Simulation summary

hybrid DFT (HSE06) gives Li4V4Os4Sn3Pb (P-43m, cubic) an energy of mixing ΔE_mix (reference states: LiVOsSn and LiVOsPb, both in space group F-43m) of 0.415 meV atom⁻¹.